DFT results

Compound  Case  Functional  Remark  Activation barrier from the separately adsorbed reactants [eV]
ligand-elimination step Rh(CH₂CHCHCH₂)* + O* → Rh* + CH₂CHCH(CH₂)O* on Rh(100)  -  r2SCAN+rVV10//rev-vdW-DF2  the same calculation in rev-vdW-DF2 missed its lab check; an earlier saddle may be higher  1.93
the reaction Ir(acac)2* + O* → Ir(CH3C(O)CHC(CH2)O)(acac)* + OH* on Ir(100)  acac: acetylacetonate  RPBE//rev-vdW-DF2  the barrier may be too low, as DFT didn't follow the whole path; the barrier may be far too high, as the path may not begin at the reactant's lowest pose  1.36